Computed values

According to transition-state theory on ωB97M-V//r2SCAN+rVV10, the reaction O-Mn(EtCp)* + H2O + H2O → O-Mn(OH)* + EtCpH + H2O (co-reactant's ligand exchange; following O-H* + Mn(EtCp)2 → O-Mn(EtCp)* + EtCpH; the grafted Mn is bonded to one O and one OH of the surface) on α-cristobalite SiO2(101) with 4.9 single silanols per nm² (1.63 nm² cell) (remark: r2SCAN+rVV10 missed its lab check on barriers; the products lie above the transition state) has a log10 k (s⁻¹) for barrier crossing from the adsorbed state, 100 °C of -4.1, a log10 k (s⁻¹) for barrier crossing from the adsorbed state, 200 °C of -0.7, a log10 k (s⁻¹) for barrier crossing from the adsorbed state, 300 °C of 1.5 and a log10 k (s⁻¹) for barrier crossing from the adsorbed state, 400 °C of 3.1.